Calculated properties

compound; system; theory; result
initial complex of ZrH₃Cl with AlH₃ on the gas-phase ligand-exchange pathway to ZrH₄ + AlH₂Cl; spin multiplicity 1; ωB97X-D3(BJ); "entropy relative to the separated reactants at 298 K and 1 bar -147.7 J/(mol K); d(Zr–Al) of the additional bond between the reactants 2.62 angstrom; Mayer bond index of the additional Zr–Al bond joining the two reactants 0.58; d(Zr–H) of the additional bond between the reactants 2.09 angstrom; Mayer bond index of the additional Zr–H bond joining the two reactants 0.34; d(H–Al) of the additional bond between the reactants 1.67 angstrom"
the reactant complex of the gas-phase oxidative addition RhCp(CO) + PH3 → RhH(PH2)Cp(CO); singlet; ωB97X-D3(BJ); "entropy relative to the separated reactants at 298 K and 1 bar -147.9 J/(mol K); Hirshfeld charge of the first reactant fragment -0.12 e"
the reactant complex of the gas-phase ligand exchange Ta(C2H5)(CH3)3Cl + Zn(C2H5)2 → Ta(C2H5)2(CH3)3 + Zn(C2H5)Cl; singlet; ωB97X-D3(BJ); "entropy relative to the separated reactants at 298 K and 1 bar -198.5 J/(mol K); Hirshfeld charge of the first reactant fragment 0.10 e"
the reactant complex of the gas-phase abstraction Ti(CH3)Cl3 + CH3 → Ti(CH2)Cl3 + CH4; doublet; ωB97X-D3(BJ); "entropy relative to the separated reactants at 298 K and 1 bar -94.4 J/(mol K); Hirshfeld charge of the first reactant fragment -0.02 e; fragment spin population of reactant 1 0.06"